{"formula": "the gas-phase reaction PtCl2(cod) → PtCl2 + cod", "case": "cod: 1,5-cyclooctadiene", "xc": "a collision-limit estimate on ωB97M-V//PBE0-D3(BJ)", "remark": "not checked against measurements; spin-orbit coupling is treated only roughly", "log10 of an upper bound on the high-pressure rate constant in s⁻¹ at 200 °C": -14.0, "log10 of an upper bound on the high-pressure rate constant in s⁻¹ at 300 °C": -8.2, "log10 of an upper bound on the high-pressure rate constant in s⁻¹ at 400 °C": -4.1}
{"formula": "gas-phase reaction AlF3(AsH3) → AlF3 + AsH3", "xc": "a collision-limit estimate on ωB97M(2)//PBE0-D3(BJ)", "remark": "not checked against measurements", "log10 of an upper bound on the high-pressure rate constant in s⁻¹ at 200 °C": 9.4, "log10 of an upper bound on the high-pressure rate constant in s⁻¹ at 300 °C": 10.7, "log10 of an upper bound on the high-pressure rate constant in s⁻¹ at 400 °C": 11.5}
{"formula": "the gas-phase reaction GeCl3(NHiPr) → GeCl3 + NHiPr", "xc": "a collision-limit estimate on ωB97M(2)//PBE0-D3(BJ)", "remark": "not checked against measurements", "log10 of an upper bound on the high-pressure rate constant in s⁻¹ at 200 °C": -17.8, "log10 of an upper bound on the high-pressure rate constant in s⁻¹ at 300 °C": -11.2, "log10 of an upper bound on the high-pressure rate constant in s⁻¹ at 400 °C": -6.5}
{"formula": "gas-phase reaction Ti(OMe)4 → Ti(OMe)3 + OMe", "xc": "a collision-limit estimate on PBE0-D3(BJ)", "remark": "not checked against measurements", "log10 of an upper bound on the high-pressure rate constant in s⁻¹ at 200 °C": -20.2, "log10 of an upper bound on the high-pressure rate constant in s⁻¹ at 300 °C": -13.0, "log10 of an upper bound on the high-pressure rate constant in s⁻¹ at 400 °C": -8.0}
{"formula": "the gas-phase reaction ReCp(CO)2(NH3) → ReCp(CO)(NH3) + CO", "xc": "a collision-limit estimate on CCSD(T)//PBE0-D3(BJ)", "remark": "not checked against measurements", "log10 of an upper bound on the high-pressure rate constant in s⁻¹ at 200 °C": -9.5, "log10 of an upper bound on the high-pressure rate constant in s⁻¹ at 300 °C": -4.6, "log10 of an upper bound on the high-pressure rate constant in s⁻¹ at 400 °C": -1.2}
{"formula": "the gas-phase reaction [GaF]2 → 2 GaF", "xc": "a collision-limit estimate on ωB97M-V//PBE0-D3(BJ)", "remark": "not checked against measurements", "log10 of an upper bound on the high-pressure rate constant in s⁻¹ at 200 °C": 6.5, "log10 of an upper bound on the high-pressure rate constant in s⁻¹ at 300 °C": 8.2, "log10 of an upper bound on the high-pressure rate constant in s⁻¹ at 400 °C": 9.4}
{"formula": "gas-phase reaction Ge(Me-amd)2 → Ge(Me-amd) + Me-amd", "case": "Me-amd: N,N'-dimethylacetamidinato", "xc": "a collision-limit estimate on ωB97M(2)//PBE0-D3(BJ)", "remark": "not checked against measurements", "log10 of an upper bound on the high-pressure rate constant in s⁻¹ at 200 °C": -13.3, "log10 of an upper bound on the high-pressure rate constant in s⁻¹ at 300 °C": -7.3, "log10 of an upper bound on the high-pressure rate constant in s⁻¹ at 400 °C": -3.1}
{"formula": "gas-phase reaction IrCp(CO)(PF3) → IrCp(CO) + PF3", "xc": "a collision-limit estimate on CCSD(T)//PBE0-D3(BJ)", "remark": "not checked against measurements; a ground state's spin is unsure", "log10 of an upper bound on the high-pressure rate constant in s⁻¹ at 200 °C": -13.1, "log10 of an upper bound on the high-pressure rate constant in s⁻¹ at 300 °C": -7.4, "log10 of an upper bound on the high-pressure rate constant in s⁻¹ at 400 °C": -3.4}
{"formula": "the gas-phase reaction Mo(OMe)6 → Mo(OMe)5 + OMe", "xc": "a collision-limit estimate on CCSD(T)//PBE0-D3(BJ)", "remark": "not checked against measurements", "log10 of an upper bound on the high-pressure rate constant in s⁻¹ at 200 °C": -5.4, "log10 of an upper bound on the high-pressure rate constant in s⁻¹ at 300 °C": -1.0, "log10 of an upper bound on the high-pressure rate constant in s⁻¹ at 400 °C": 2.1}
{"formula": "gas-phase reaction PH2(NHMe) → PH2 + NHMe", "xc": "a collision-limit estimate on CCSD(T)//PBE0-D3(BJ)", "remark": "not checked against measurements", "log10 of an upper bound on the high-pressure rate constant in s⁻¹ at 200 °C": -14.3, "log10 of an upper bound on the high-pressure rate constant in s⁻¹ at 300 °C": -8.6, "log10 of an upper bound on the high-pressure rate constant in s⁻¹ at 400 °C": -4.6}
{"formula": "the gas-phase reaction Cr(Me-amd)3 → Cr(Me-amd)2 + Me-amd", "case": "Me-amd: N,N'-dimethylacetamidinato", "xc": "a collision-limit estimate on PBE0-D3(BJ)", "remark": "not checked against measurements", "log10 of an upper bound on the high-pressure rate constant in s⁻¹ at 200 °C": -9.5, "log10 of an upper bound on the high-pressure rate constant in s⁻¹ at 300 °C": -4.4, "log10 of an upper bound on the high-pressure rate constant in s⁻¹ at 400 °C": -0.8}
{"formula": "gas-phase reaction InCl2(OSiMe3) → InCl2 + OSiMe3", "xc": "a collision-limit estimate on PBE0-D3(BJ)", "remark": "not checked against measurements", "log10 of an upper bound on the high-pressure rate constant in s⁻¹ at 200 °C": -18.0, "log10 of an upper bound on the high-pressure rate constant in s⁻¹ at 300 °C": -11.4, "log10 of an upper bound on the high-pressure rate constant in s⁻¹ at 400 °C": -6.7}